formula	system	theory	computed E_gap [eV]
B2 Ta2 W1	(100) film, about 12 Å thick (on the ordered crystal's own axes), with Nb for the outermost Ta	DFT-HSE06	0.00